Calculated properties

C3TiV3 in R3m, #160, +1.5% biaxial strain in the (0001) plane / r2SCAN / εzz (z normal to the (0001) plane): -1.178 %